{"compound": "La4CuO7", "space_group": "C2/m, #12", "system": "at 300 K", "method": "DFT-r2SCAN", "third-order force as a percentage of the second-order force for classical thermal displacements": 15, "100 × τ_4ph⁻¹/τ_total⁻¹ for heat-carrying modes": 11, "wave-like tunneling share of κL in percent": 11}
{"compound": "BaAgAs", "space_group": "P6_3/mmc, #194", "system": "at 300 K", "method": "r2SCAN+rVV10", "third-order force as a percentage of the second-order force for classical thermal displacements": 21, "100 × τ_4ph⁻¹/τ_total⁻¹ for heat-carrying modes": 11, "wave-like tunneling share of κL in percent": 3}
{"compound": "BaYAgTe3", "space_group": "Cmcm, #63", "system": "at 300 K", "method": "r2SCAN+rVV10", "third-order force as a percentage of the second-order force for classical thermal displacements": 22, "100 × τ_4ph⁻¹/τ_total⁻¹ for heat-carrying modes": 12, "wave-like tunneling share of κL in percent": 8}
{"compound": "ordered ZnSe0.2S0.8", "space_group": "I-4m2, #119", "system": "at 600 K", "method": "DFT-r2SCAN", "third-order force as a percentage of the second-order force for classical thermal displacements": 29, "100 × τ_4ph⁻¹/τ_total⁻¹ for heat-carrying modes": 25, "wave-like tunneling share of κL in percent": 3}
{"compound": "diopside-type CaMgGe2O6", "system": "at 300 K", "method": "DFT-r2SCAN", "third-order force as a percentage of the second-order force for classical thermal displacements": 16, "100 × τ_4ph⁻¹/τ_total⁻¹ for heat-carrying modes": 7, "wave-like tunneling share of κL in percent": 9}
{"compound": "defect chalcopyrite zinc gallium telluride", "system": "at 600 K", "method": "r2SCAN+rVV10", "third-order force as a percentage of the second-order force for classical thermal displacements": 26, "100 × τ_4ph⁻¹/τ_total⁻¹ for heat-carrying modes": 14, "wave-like tunneling share of κL in percent": 3}
{"compound": "infinite-layer LaNiO2", "system": "at 300 K", "method": "r2SCAN+U", "third-order force as a percentage of the second-order force for classical thermal displacements": 19, "100 × τ_4ph⁻¹/τ_total⁻¹ for heat-carrying modes": 9, "wave-like tunneling share of κL in percent": 4}
{"compound": "Zn2SiO5", "space_group": "Imm2", "system": "at 600 K", "method": "DFT-r2SCAN", "third-order force as a percentage of the second-order force for classical thermal displacements": 22, "100 × τ_4ph⁻¹/τ_total⁻¹ for heat-carrying modes": 41, "wave-like tunneling share of κL in percent": 27}
{"compound": "TlCuZrSe3", "space_group": "Cmcm, #63", "system": "at 300 K", "method": "DFT-r2SCAN", "third-order force as a percentage of the second-order force for classical thermal displacements": 23, "100 × τ_4ph⁻¹/τ_total⁻¹ for heat-carrying modes": 20, "wave-like tunneling share of κL in percent": 19}
{"compound": "MnIn2SeS3", "space_group": "P1, #1", "system": "at 600 K", "method": "r2SCAN+rVV10", "third-order force as a percentage of the second-order force for classical thermal displacements": 29, "100 × τ_4ph⁻¹/τ_total⁻¹ for heat-carrying modes": 20, "wave-like tunneling share of κL in percent": 4}
{"compound": "YInTeSe", "space_group": "R3m, #160", "system": "at 300 K", "method": "r2SCAN+rVV10", "third-order force as a percentage of the second-order force for classical thermal displacements": 23, "100 × τ_4ph⁻¹/τ_total⁻¹ for heat-carrying modes": 16, "wave-like tunneling share of κL in percent": 8}
{"compound": "ZnMnGa4Se8", "space_group": "C2", "system": "at 600 K", "method": "r2SCAN+rVV10", "third-order force as a percentage of the second-order force for classical thermal displacements": 27, "100 × τ_4ph⁻¹/τ_total⁻¹ for heat-carrying modes": 16, "wave-like tunneling share of κL in percent": 5}
{"compound": "double perovskite Ca2FeOsO6", "system": "at 600 K", "method": "r2SCAN+U", "third-order force as a percentage of the second-order force for classical thermal displacements": 23, "100 × τ_4ph⁻¹/τ_total⁻¹ for heat-carrying modes": 12, "wave-like tunneling share of κL in percent": 26}
{"compound": "CaV2O(PO4)2", "space_group": "Pnma, #62", "system": "at 300 K", "method": "r2SCAN+U", "third-order force as a percentage of the second-order force for classical thermal displacements": 13, "100 × τ_4ph⁻¹/τ_total⁻¹ for heat-carrying modes": 23, "wave-like tunneling share of κL in percent": 34}
{"compound": "strontium nitride fluoride", "space_group": "Fd-3m, #227", "system": "at 300 K", "method": "DFT-r2SCAN", "third-order force as a percentage of the second-order force for classical thermal displacements": 17, "100 × τ_4ph⁻¹/τ_total⁻¹ for heat-carrying modes": 13, "wave-like tunneling share of κL in percent": 18}
{"compound": "NiRuSe4", "space_group": "P2_1/c, #14", "system": "at 300 K", "method": "DFT-r2SCAN", "third-order force as a percentage of the second-order force for classical thermal displacements": 13, "100 × τ_4ph⁻¹/τ_total⁻¹ for heat-carrying modes": 7, "wave-like tunneling share of κL in percent": 1}
{"compound": "BaAgAuGeS4", "space_group": "C2, #5", "system": "at 300 K", "method": "r2SCAN+rVV10", "third-order force as a percentage of the second-order force for classical thermal displacements": 21, "100 × τ_4ph⁻¹/τ_total⁻¹ for heat-carrying modes": 23, "wave-like tunneling share of κL in percent": 11}
{"compound": "Ba2SiO2S2", "space_group": "P2_1/m, #11", "system": "at 300 K", "method": "DFT-r2SCAN", "third-order force as a percentage of the second-order force for classical thermal displacements": 17, "100 × τ_4ph⁻¹/τ_total⁻¹ for heat-carrying modes": 8, "wave-like tunneling share of κL in percent": 6}
{"compound": "cubic pyrochlore calcium pyrotantalate", "system": "at 300 K", "method": "DFT-r2SCAN", "third-order force as a percentage of the second-order force for classical thermal displacements": 15, "100 × τ_4ph⁻¹/τ_total⁻¹ for heat-carrying modes": 17, "wave-like tunneling share of κL in percent": 19}
{"compound": "chalcopyrite beryllium silicon nitride", "system": "at 600 K", "method": "DFT-r2SCAN", "third-order force as a percentage of the second-order force for classical thermal displacements": 15, "100 × τ_4ph⁻¹/τ_total⁻¹ for heat-carrying modes": 7, "wave-like tunneling share of κL in percent": 1}
{"compound": "tantalum trisulfide", "space_group": "P2_1/m, #11", "system": "at 600 K", "method": "r2SCAN+rVV10", "third-order force as a percentage of the second-order force for classical thermal displacements": 19, "100 × τ_4ph⁻¹/τ_total⁻¹ for heat-carrying modes": 15, "wave-like tunneling share of κL in percent": 8}
{"compound": "MgNb2O6", "space_group": "P21/c", "system": "at 600 K", "method": "DFT-r2SCAN", "third-order force as a percentage of the second-order force for classical thermal displacements": 20, "100 × τ_4ph⁻¹/τ_total⁻¹ for heat-carrying modes": 9, "wave-like tunneling share of κL in percent": 29}
{"compound": "Mg4MnTe5", "space_group": "I-4, #82", "system": "at 300 K", "method": "r2SCAN+rVV10", "third-order force as a percentage of the second-order force for classical thermal displacements": 23, "100 × τ_4ph⁻¹/τ_total⁻¹ for heat-carrying modes": 19, "wave-like tunneling share of κL in percent": 1}
{"compound": "Bi2Hg3S2Cl8", "space_group": "C2/m, #12", "system": "at 300 K", "method": "r2SCAN+rVV10", "third-order force as a percentage of the second-order force for classical thermal displacements": 21, "100 × τ_4ph⁻¹/τ_total⁻¹ for heat-carrying modes": 16, "wave-like tunneling share of κL in percent": 25}